Computed values

Formula; Space group; Method; Result
Ir1 O9 V3; C2/c, #15; r2SCAN+U; "elastic constant (C11) 66.6 GPa; elastic constant (C12) 37.6 GPa; elastic constant (C13) 21.3 GPa; elastic constant (C22) 101 GPa; elastic constant (C23) 41.8 GPa; elastic constant (C33) 73.8 GPa"
VNi5Cu2; I4/mmm; r2SCAN meta-GGA; "elastic constant (C11) 294 GPa; elastic constant (C12) 163 GPa; elastic constant (C13) 185 GPa; elastic constant (C33) 266 GPa; elastic constant (C44) 130 GPa; elastic constant (C66) 132 GPa"
Cu5Cr2O10; P-1; r2SCAN+U; "elastic constant (C11) 111 GPa; elastic constant (C12) 63.9 GPa; elastic constant (C13) 56.7 GPa; elastic constant (C22) 102 GPa; elastic constant (C23) 61.0 GPa; elastic constant (C33) 127 GPa"
NiV2O6; C2/m; r2SCAN+U; "elastic constant (C44) 59.9 GPa; elastic constant (C55) 56.4 GPa; elastic constant (C66) 56.9 GPa; elastic constant (C15) -14.4 GPa; elastic constant (C25) -47.4 GPa; elastic constant (C35) -50.0 GPa"
Bi1 F5 Ge1; P1, #1; r2SCAN meta-GGA; "elastic constant (C45) -1.2 GPa; elastic constant (C46) -0.1 GPa; elastic constant (C56) 3.3 GPa"
F1 In1 O1; P41212, #92; r2SCAN meta-GGA; "elastic constant (C11) 137 GPa; elastic constant (C12) 115 GPa; elastic constant (C13) 116 GPa; elastic constant (C33) 281 GPa; elastic constant (C44) 48.2 GPa; elastic constant (C66) 93.1 GPa"
Mn2P5O16; P2/c; r2SCAN+U; elastic constant (C46) 7.4 GPa
F1 O7 Sb3; Cmmm, #65; r2SCAN meta-GGA; "elastic constant (C44) 74.3 GPa; elastic constant (C55) 77.9 GPa; elastic constant (C66) 102 GPa"
In15 Mg4 Sr1; P4/mmm, #123; r2SCAN meta-GGA; "elastic constant (C11) 60.4 GPa; elastic constant (C12) 34.1 GPa; elastic constant (C13) 35.4 GPa; elastic constant (C33) 63.0 GPa; elastic constant (C44) 10.6 GPa; elastic constant (C66) 14.1 GPa"
Ag4 Ga2 La3; C2/m, #12; r2SCAN meta-GGA; "elastic constant (C44) 19.6 GPa; elastic constant (C55) 19.3 GPa; elastic constant (C66) 16.8 GPa; elastic constant (C15) -15.1 GPa; elastic constant (C25) -10.7 GPa; elastic constant (C35) -14.6 GPa"
Ca2RuO4; Pbca; r2SCAN meta-GGA; "elastic constant (C44) 58.4 GPa; elastic constant (C55) 67.8 GPa; elastic constant (C66) 79.6 GPa"
I4 Tl2 Zn1; P21, #4; r2SCAN+rVV10; "elastic constant (C44) 7.2 GPa; elastic constant (C55) 9.4 GPa; elastic constant (C66) 4.8 GPa; elastic constant (C15) -5.2 GPa; elastic constant (C25) 0.2 GPa; elastic constant (C35) 6.3 GPa"